Calculated properties

MoSnSe4 (Pmmn) by r²SCAN+rVV10 => energy of formation -0.30 eV per atom
LaFe2Si (R3m), neutral Si vacancy, 32-atom cell by r²SCAN+rVV10 => density of states within about 0.4 eV of the Fermi level 0.722 states/eV per atom, spin polarisation near the Fermi level -26.89 %, largest spin moment on one atom 2.528 μB